We ran harmonic transition-state theory on RPBE//rev-vdW-DF2 on the reaction Co(Me-amd)2* → Co(Me-amd)* + Me-amd* on Si-terminated CoSi2(111) precovered with 6.1 Co per nm² (1.49 nm² cell, Me-amd: N,N'-dimethylacetamidinate) (remark: the barrier may be too high, as the path starts above the reactants' lowest state; DFT didn't follow the whole path; may be too fast, as any rise to the separated fragments isn't counted) and found that its log10(kf/s⁻¹) at 200 °C is 6.5, its log10(kf/s⁻¹) at 300 °C is 7.8, its log10(kf/s⁻¹) at 400 °C is 8.7 and its log10 of the reaction probability per incident gas molecule at 300 °C is -5.9.
We ran harmonic transition-state theory on optB88-vdW//rev-vdW-DF2 on the reaction Pt(CH2CHCH2)2* → Pt(CH2CHCH2)* + CH2CHCH2* on Si-terminated PtSi(011) (axes b < a < c) precovered with 3.8 CH2CHCH2 per nm² (1.58 nm² cell) (remark: the same calculation in rev-vdW-DF2 missed its lab check on clean surfaces' barriers; the layer rearranges into a higher form than its reference, and a lower one may exist; no saddle, and the path may rise further; may be too fast, as any rise to the separated fragments isn't counted) and found that its log10(kf/s⁻¹) at 200 °C is 10.0, its log10(kf/s⁻¹) at 300 °C is 10.6 and its log10(kf/s⁻¹) at 400 °C is 11.0.
When the Si2H6* → 2 SiH3* reaction on silicon-terminated NiSi2(111) carrying a 5.2 nm⁻² CH2CHCH2 precoverage (slab area 1.15 × 10⁻¹⁴ cm² per cell) is calculated with harmonic transition-state theory on RPBE//rev-vdW-DF2 (remark: the surface itself rearranges; the layer rearranges into a lower form than its reference; the layer has a lower arrangement that the search missed; counts from the reactant's rearranged layer; the search may have missed a lower arrangement of the layer; no saddle, and the path may rise further; the reactant is unbound in this method, so this means little), the log10(kf/s⁻¹) at 200 °C is -16.3, the log10(kf/s⁻¹) at 300 °C is -10.9 and the log10(kf/s⁻¹) at 400 °C is -7.1.
We ran harmonic transition-state theory on r2SCAN+rVV10//rev-vdW-DF2 on the reaction H2O* → OH* + H* on Rh(211) precovered with 7.5 O per nm² (1.07 nm² cell) (remark: the same calculation in rev-vdW-DF2 missed its lab check on clean surfaces' barriers; the slab's lower magnetic state isn't used) and found that its log10(kf/s⁻¹) at 200 °C is 1.8, its log10(kf/s⁻¹) at 300 °C is 3.6, its log10(kf/s⁻¹) at 400 °C is 4.9, its log₁₀(k_−1/s⁻¹), reverse step, per site with θ = 1 for each reacting adsorbate, T = 300 °C is 4.0 and its base-10 logarithm of the reaction probability per incident gas molecule at 300 °C, if not blocked by the layer is -6.3.
We ran harmonic transition-state theory on RPBE//rev-vdW-DF2 on the reaction AlCl3* → AlCl2* + Cl* on Al-terminated θ-CuAl2(001) precovered with 1.1 iPr-amd per nm² (1.83 nm² cell, iPr-amd: N,N'-diisopropylacetamidinate) (remark: may be too fast, as any rise to the separated fragments isn't counted) and found that its log10(kf/s⁻¹) at 200 °C is 9.8, its log10(kf/s⁻¹) at 300 °C is 10.3, its log10(kf/s⁻¹) at 400 °C is 10.7 and its base-10 logarithm of the reaction probability per incident gas molecule at 300 °C, if not blocked by the layer is 0.0.
We ran harmonic transition-state theory on RPBE//rev-vdW-DF2 on the surface reaction NH3* → NH2* + H* on the (0001) face of ruthenium at an initial methylcyclopentadienyl (MeCp) coverage of 1.9 nm⁻² (slab area 1.59 × 10⁻¹⁴ cm² per cell) and found that its log10(kf/s⁻¹) at 200 °C is 2.8, its log10(kf/s⁻¹) at 300 °C is 4.5, its log10(kf/s⁻¹) at 400 °C is 5.8 and its log₁₀(k_−1/s⁻¹), reverse step, per site with θ = 1 for each reacting adsorbate, T = 300 °C is 3.2.
When the reaction Mo(CH2CHCH2)Cp(CO)2* → Mo(CH2CCH2)Cp(CO)2* + H* on Mo(321) precovered with 1.8 CH2CHCH2 per nm² (slab area 1.67 × 10⁻¹⁴ cm² per cell) is calculated with harmonic transition-state theory on RPBE//rev-vdW-DF2 (remark: the layer rearranges into a higher form than its reference, and a lower one may exist; an adsorbate's ring lies on the surface, and has nearly left its metal; the search may have missed a lower arrangement of the layer; may be too fast, as any rise to the separated fragments isn't counted), the log10(kf/s⁻¹) at 200 °C is 3.7, the log10(kf/s⁻¹) at 300 °C is 5.5 and the log10(kf/s⁻¹) at 400 °C is 6.7.
We ran harmonic transition-state theory on optB88-vdW//rev-vdW-DF2 on the reaction TiCpCl3* + SiI3* → TiCpCl2* + SiClI3* on Si/Ti-terminated C54-TiSi2(131) (axes a < b < c) (remark: the same calculation in rev-vdW-DF2 missed its lab check on barriers; only an estimate, as no saddle converged; a reactant or product has no intact minimum) and found that its log10 of the forward rate constant in site⁻¹ s⁻¹ at 200 °C and unit coverages is -5.1, its log10 of the forward rate constant in site⁻¹ s⁻¹ at 300 °C and unit coverages is -2.1 and its log10 of the forward rate constant in site⁻¹ s⁻¹ at 400 °C and unit coverages is 0.0.